{"formula": "V2SeTe", "sg": "C2/m", "xc": "PW91", "net magnetic moment μ [μB per atom]": 0.84}
{"formula": "EuH2", "sg": "Fm-3m", "xc": "HSEsol", "net magnetic moment μ [μB per atom]": 2.33}
{"formula": "Ni (nickel)", "case": "at 6 GPa", "xc": "PBE", "net magnetic moment μ [μB per atom]": 0.61, "observed": "Ni (fcc, Fm-3m) at ambient pressure: saturation moment per atom 0.6 μB"}
{"formula": "cubic Co (cobalt metal)", "sg": "Fd-3m", "xc": "RPBE", "net magnetic moment μ [μB per atom]": 1.77, "observed": "Co (hexagonal): saturation moment per atom 1.715 μB (saturation moment at 0 K)"}
{"formula": "rhombohedral Bi2AlFeO6", "sg": "R3", "xc": "PBEsol", "net magnetic moment μ [μB per atom]": 0.50}
{"formula": "tetragonal Sm2O2Te", "sg": "I4/mmm", "xc": "PBEsol", "net magnetic moment μ [μB per atom]": 2.01}
{"formula": "CrMn3Ge4", "sg": "R3", "xc": "r2SCAN", "net magnetic moment μ [μB per atom]": 1.15}
{"formula": "Co5AuSn2", "sg": "Amm2", "case": "on the lattice of Pd5AuSn2", "xc": "PBEsol", "net magnetic moment μ [μB per atom]": 0.97}